First-principles data

Al4CuIr2Pt (P4mm) / PET-OMat-S (machine-learned potential) / GH 66.41 GPa / Young's modulus (Voigt–Reuss–Hill average) 177.3 GPa / elastic constant C11 242.2 GPa / elastic constant C12 141.5 GPa / elastic constant C13 157.7 GPa / elastic constant C33 211.4 GPa
NiNbSi (Imma) / HISS / theoretical Eg 0.00 eV